Calculated properties

normal spinel Mg2SnO4
functional: GGA-PBE
mass density: 4.721 g/cc
average nearest-neighbour interatomic distance: 2.025 Å
cell parameter a: 8.666 Å
average distance from Sn to its 4 nearest neighbors: 1.995 Å
lab value: density = 4.74 g/cm³, a = 8.58 Å (spinel)

In2AlGaO6 in Cm
functional: GGA-PBEsol
mass density: 5.789 g/cc
average nearest-neighbour interatomic distance: 1.873 Å
cell parameter a: 12.93 Å
lattice constant b: 3.202 Å
lattice parameter c: 5.972 Å
interaxial angle β in the conventional cell: 101.4 °

GaAl5PSb3As2 in Pm
functional: GGA-PBE
mass density: 3.959 g/cc
average nearest-neighbour interatomic distance: 2.526 Å
cell parameter a: 7.283 Å
lattice constant b: 4.202 Å
lattice parameter c: 10.29 Å
interaxial angle β in the conventional cell: 90.12 °

ScIn3N4 in Pm-3m
functional: GGA-PBE
mass density: 7.273 g/cc
average nearest-neighbour interatomic distance: 2.334 Å
cell parameter a: 4.668 Å
average distance from Sc to its 6 nearest neighbors: 2.334 Å
average distance from In to its 6 nearest neighbors: 2.334 Å

Hf4Zr2C5N in Cm
functional: r²SCAN
mass density: 10.74 g/cc
average nearest-neighbour interatomic distance: 2.300 Å
cell parameter a: 10.88 Å
lattice constant b: 3.283 Å
lattice parameter c: 9.289 Å
interaxial angle β in the conventional cell: 115.2 °

ZnCdSn2O6 in R3
functional: GGA-PBEsol
mass density: 7.018 g/cc
average nearest-neighbour interatomic distance: 2.061 Å
cell parameter a: 5.399 Å
lattice parameter c: 14.37 Å
average distance from Cd to its 6 nearest neighbors: 2.324 Å
average distance from Zn to its 6 nearest neighbors: 2.168 Å

ZnCd3Se2S2 in Pm
functional: GGA-PBEsol
mass density: 5.212 g/cc
average nearest-neighbour interatomic distance: 2.464 Å
cell parameter a: 6.728 Å
lattice constant b: 4.099 Å
lattice parameter c: 7.218 Å
interaxial angle β in the conventional cell: 90.38 °

Ge2SeS3 in Cm
functional: PBE+D3(BJ)
mass density: 3.397 g/cc
average nearest-neighbour interatomic distance: 2.269 Å
cell parameter a: 10.72 Å
lattice constant b: 5.933 Å
lattice parameter c: 5.832 Å
interaxial angle β in the conventional cell: 122.4 °

CdGeP2 chalcopyrite
functional: GGA-PBEsol
mass density: 4.627 g/cc
average nearest-neighbour interatomic distance: 2.387 Å
cell parameter a: 5.718 Å
lattice parameter c: 10.84 Å
average distance from Cd to its 4 nearest neighbors: 2.540 Å
lab value: density = 4.62 g/cm³ (chalcopyrite, from lattice constants), a = 5.741, c = 10.775 Å (chalcopyrite, 298 K)

NdMn6Si3Ge3 in P3m1
functional: GGA-PBE
mass density: 7.037 g/cc
average nearest-neighbour interatomic distance: 2.502 Å
cell parameter a: 5.124 Å
lattice parameter c: 8.055 Å
average distance from Ge to its 6 nearest neighbors: 2.548 Å
average distance from Si to its 6 nearest neighbors: 2.541 Å

Pb2CaWO6 in I4/m
functional: r²SCAN
mass density: 8.666 g/cc
average nearest-neighbour interatomic distance: 2.095 Å
cell parameter a: 5.787 Å
lattice parameter c: 8.403 Å
average distance from Pb to its 12 nearest neighbors: 2.942 Å

Mo2WO9 in P-3m1
functional: GGA-PBEsol
mass density: 5.276 g/cc
average nearest-neighbour interatomic distance: 1.895 Å
cell parameter a: 5.364 Å
lattice parameter c: 6.566 Å
average distance from W to its 6 nearest neighbors: 1.900 Å
average distance from Mo to its 6 nearest neighbors: 1.894 Å

Sn3Si in P-4m2
functional: GGA-PBE
mass density: 4.961 g/cc
average nearest-neighbour interatomic distance: 2.716 Å
average distance from Si to its 4 nearest neighbors: 2.677 Å
average distance from Sn to its 4 nearest neighbors: 2.782 Å

Zr6CoGa2 in P-62m
functional: GGA-PBEsol
mass density: 7.192 g/cc
average nearest-neighbour interatomic distance: 2.732 Å
cell parameter a: 7.753 Å
lattice parameter c: 3.308 Å
average distance from Ga to its 11 nearest neighbors: 2.979 Å

TaNb2CN2 in Pm
functional: GGA-PBE
mass density: 9.559 g/cc
average nearest-neighbour interatomic distance: 2.101 Å
cell parameter a: 5.229 Å
lattice constant b: 2.929 Å
lattice parameter c: 5.301 Å
interaxial angle β in the conventional cell: 119.5 °

InSiGeNbO8 in I-4m2
functional: GGA-PBEsol
mass density: 5.493 g/cc
average nearest-neighbour interatomic distance: 1.760 Å
cell parameter a: 6.558 Å
lattice parameter c: 6.135 Å
average distance from Si to its 4 nearest neighbors: 1.644 Å

Mn3Cu2AuSn2 in Pm
functional: GGA-PBE
mass density: 9.527 g/cc
average nearest-neighbour interatomic distance: 2.692 Å
cell parameter a: 5.668 Å
lattice constant b: 4.440 Å
lattice parameter c: 5.730 Å
interaxial angle β in the conventional cell: 118.6 °

AlGa3PAs2Sb in Cm
functional: GGA-PBEsol
mass density: 4.775 g/cc
average nearest-neighbour interatomic distance: 2.426 Å
cell parameter a: 13.41 Å
lattice constant b: 4.050 Å
lattice parameter c: 7.005 Å
interaxial angle β in the conventional cell: 100.1 °

AlIn3O6 in Cm
functional: GGA-PBE
mass density: 6.092 g/cc
average nearest-neighbour interatomic distance: 2.010 Å
cell parameter a: 12.23 Å
lattice constant b: 3.253 Å
lattice parameter c: 6.629 Å
interaxial angle β in the conventional cell: 105.0 °

WCrPN in P3m1
functional: GGA-PBE
remark: doubtful
mass density: 10.31 g/cc
average nearest-neighbour interatomic distance: 2.197 Å
cell parameter a: 2.942 Å
lattice parameter c: 12.06 Å
average distance from N to its 6 nearest neighbors: 2.151 Å
average distance from P to its 6 nearest neighbors: 2.403 Å

Cd12S10TeSe in P1
functional: r²SCAN
mass density: 4.905 g/cc
average nearest-neighbour interatomic distance: 2.562 Å
cell parameter a: 8.061 Å
lattice constant b: 8.445 Å
lattice parameter c: 10.88 Å
average distance from Se to its 4 nearest neighbors: 2.637 Å

La2MgZn in P4/mmm
functional: GGA-PBE
mass density: 5.304 g/cc
average nearest-neighbour interatomic distance: 3.343 Å
average distance from Zn to its 8 nearest neighbors: 3.343 Å
average distance from Mg to its 8 nearest neighbors: 3.343 Å

CaCdZn2O4 in Amm2
functional: GGA-PBEsol
mass density: 4.874 g/cc
average nearest-neighbour interatomic distance: 2.028 Å
cell parameter a: 3.437 Å
lattice constant b: 7.930 Å
lattice parameter c: 8.681 Å
average distance from Cd to its 4 nearest neighbors: 2.202 Å

PbSc2SnO6 in R3
functional: r²SCAN
mass density: 6.468 g/cc
average nearest-neighbour interatomic distance: 2.102 Å
cell parameter a: 5.553 Å
lattice parameter c: 14.76 Å
average distance from Sc to its 6 nearest neighbors: 2.148 Å

TaZrSe4 in C2/c
functional: PBE+D3(BJ)
mass density: 7.254 g/cc
average nearest-neighbour interatomic distance: 2.615 Å
cell parameter a: 12.15 Å
lattice constant b: 7.175 Å
lattice parameter c: 6.179 Å
interaxial angle β in the conventional cell: 90.28 °

WMo3S2Te6 in Pm
functional: rev-vdW-DF2
mass density: 7.628 g/cc
average nearest-neighbour interatomic distance: 2.572 Å
cell parameter a: 5.943 Å
lattice constant b: 3.442 Å
lattice parameter c: 13.85 Å
interaxial angle β in the conventional cell: 90.02 °

Mg2ZnCuO4 in Pm
functional: GGA-PBEsol
mass density: 4.115 g/cc
average nearest-neighbour interatomic distance: 1.933 Å
cell parameter a: 5.324 Å
lattice constant b: 3.252 Å
lattice parameter c: 5.629 Å
interaxial angle β in the conventional cell: 90.27 °

Mg2SiGeO6 in Cm
functional: GGA-PBEsol
mass density: 3.886 g/cc
average nearest-neighbour interatomic distance: 1.754 Å
cell parameter a: 12.63 Å
lattice constant b: 2.966 Å
lattice parameter c: 5.697 Å
interaxial angle β in the conventional cell: 100.9 °

In5GaAs4N2 in P1
functional: GGA-PBE
mass density: 5.782 g/cc
average nearest-neighbour interatomic distance: 2.286 Å
cell parameter a: 6.934 Å
lattice constant b: 6.966 Å
lattice parameter c: 6.995 Å
average distance from As to its 4 nearest neighbors: 2.631 Å

La2Pd4AsP3 in Amm2
functional: r²SCAN
mass density: 7.975 g/cc
average nearest-neighbour interatomic distance: 2.553 Å
cell parameter a: 6.021 Å
lattice constant b: 5.999 Å
lattice parameter c: 10.04 Å
average distance from As to its 5 nearest neighbors: 2.578 Å

Ba2CoCuO6 in P-3m1
functional: GGA-PBEsol
mass density: 6.206 g/cc
average nearest-neighbour interatomic distance: 2.062 Å
cell parameter a: 5.620 Å
lattice parameter c: 4.824 Å
average distance from Co to its 6 nearest neighbors: 1.867 Å
average distance from Cu to its 6 nearest neighbors: 1.928 Å

Cs2TeBrCl5 in I4mm
functional: GGA-PBEsol
mass density: 3.716 g/cc
average nearest-neighbour interatomic distance: 2.822 Å
cell parameter a: 7.464 Å
lattice parameter c: 10.44 Å
avg. NN distance (Cl): 2.546 Å
avg. NN distance (Br): 2.702 Å